Cs4Sc5S10 (C2/m)
functional: r2SCAN
ΔHf: -1.9 eV/atom

CS3Cl4 (P-1)
functional: r2SCAN+rVV10
magnetic moment per atom: 0.0 μB/atom

AgCo2Cl6 (C2/m)
functional: r2SCAN+U
maximum atomic magnetic moment μ_max: 2.67 μB
volume magnetization μ0M: 0.00 T
energy of the lowest non-ferromagnetic order relative to the ferromagnetic state: -4 meV per magnetic atom

K3PdP2I (Cmmm)
functional: r2SCAN+rVV10
ΔHf: -0.9 eV/atom

HgAu2Se2 (C2/m)
functional: r2SCAN+rVV10
ΔHf: -0.1 eV/atom

Mg5Ir2Pt (I4_1/amd)
functional: time-dependent LDA
energy loss at the strongest EEL peak by time-dependent density functional theory: 17.9 eV

BaS4O13 (C2/c)
functional: r2SCAN
ΔHf: -1.6 eV/atom

Ag2ZnGeTe4 (I-4)
functional: r2SCAN+rVV10
K0: 49 GPa

Ba2Pd6Cd11 (R-3m)
functional: r2SCAN
magnetic moment per atom: 0.0 μB/atom

CsFeH3 (Pm-3m)
functional: r2SCAN
density ρ: 4.57 g/cm^3
energy above the lowest-energy combination of other phases: 370 meV atom⁻¹
cohesion energy: 2.25 eV/atom
electronic density of states at the Fermi level N(EF): 0.09 per eV per atom

Lu(SeO3)F (P2_1/m)
functional: HSE06
calculated VBM–CBM gap: 5.4 eV

BaGe2 (C2)
functional: r2SCAN
ΔHf: -0.5 eV/atom

LiMnF5 (Pmmn)
functional: r2SCAN+rVV10
density ρ: 3.14 g/cm^3
energy above the lowest-energy combination of other phases: 22 meV atom⁻¹
cohesion energy: 4.17 eV/atom

perovskite RbMnF3 (Pm-3m), element: Mn
functional: r2SCAN+U+V (U and V by linear response)
DFT+U+V bandgap Eg (r2SCAN functional): 5.48 eV

Li5Be2Cd3P5 (P1), non-spin-polarized
functional: r2SCAN
atomic volume: 17 Å³ per atom

LuMg2Cr3S8 (R-3m)
functional: r2SCAN
maximum atomic magnetic moment μ_max: 2.80 μB
volume magnetization μ0M: 0.00 T
energy of the lowest non-ferromagnetic order relative to the ferromagnetic state: -3 meV per magnetic atom